DFT results

Task: estimate the HISS result for Ti2MoAlN2 [Imm2, #44] (at 16 gigapascals).
Answer: DOS within ~0.2 eV of EF 0.448 states/eV per atom

Task: estimate the DFT (LDA) result for WMo2Ru5 [Fmm2, #42].
Answer: DOS within ~0.2 eV of EF 0.779 states/eV per atom